Computed values

amorphous phase of GeS2, one triplet O2 molecule, at the TS, bottleneck of one cell, d(center–nearest atom) = 2.42 Å in the unperturbed host, guest–host d_min = 2.88 Å for O···S by r²SCAN+rVV10 (remark: a learned potential made the glass; the search can miss sites where the gas takes an electron or reacts; one of the path's saddles is unconfirmed, so the barrier may be too low) → harmonic vibrational frequency of the guest's highest mode with the glass atoms frozen 1600 cm^-1, 2nd highest harmonic frequency of the guest (host atoms fixed) 170 cm^-1, 3rd highest harmonic frequency from the guest-only partial Hessian 150 cm^-1, 4th highest harmonic frequency of the guest (host atoms fixed) 140 cm^-1, 5th highest harmonic frequency of the guest (host atoms fixed) 140 cm^-1